r2SCAN+rVV10 run on isolated C atom on unsupported graphene containing an SW(55-77) defect (remark: r2SCAN+rVV10 missed the one such barrier measured; bonds of the sheet break open; a trap on the path costs more to leave; only between two bound sites, not for getting free; leaving the opening costs more; changing places with one of the sheet's atoms may be far easier) finished: Ea for sheet penetration from the landing site = 0.34 eV
r2SCAN+rVV10 run on one Sc atom on free-standing monolayer 1H-WS2 with O in place of one S of the upper face (remark: not checked against measurements) finished: penetration barrier from above, relative to the landing site = 4.32 eV, energy barrier for penetration through the sheet from below, measured from the landing site = 3.07 eV
rev-vdW-DF2 on r2SCAN+rVV10 geometries run on single V atom on free-standing monolayer 1H-MoSe2 with a single Mo vacancy (remark: not checked against measurements; a trap on the path costs more to leave; leaving the opening costs more) finished: barrier to cross the sheet from its landing position = 0.00 eV
RPBE on r2SCAN+rVV10 geometries run on one Pb atom on a perfect, vacancy-free 1H-MoSe2 ML sheet (freestanding) (remark: not checked against measurements; assumes that the spin changes freely) finished: barrier to cross the sheet from its landing position = 5.87 eV
RPBE on r2SCAN+rVV10 geometries run on one Ca atom on a substrate-free 1T-PtS2 single layer with an isolated S vacancy in the upper atomic plane of S (remark: not checked against measurements; assumes that the spin changes freely) finished: penetration barrier from above, relative to the landing site = 2.29 eV, energy barrier for penetration through the sheet from below, measured from the landing site = 2.50 eV
r2SCAN+rVV10 run on free-standing monolayer 1H-MoS2 with a 21.8°, Mo-Mo-bonded 5-7 tilt boundary and one adsorbed Zr atom (remark: not checked against measurements; assumes that the spin changes freely; leaving the opening costs more) finished: barrier to cross the sheet from its landing position = 2.06 eV
HSE06-D3(BJ) on r2SCAN+rVV10 geometries run on one P atom on free-standing monolayer 1H-MoS2 with two S vacancies, one in each face and as close as they can be (remark: r2SCAN+rVV10 missed the one such barrier measured; bonds of the sheet break open; only between two bound sites, not for getting free; leaving the opening costs more; partly strain, at r2SCAN+rVV10's lattice constant) finished: Ea for sheet penetration from the landing site = 1.93 eV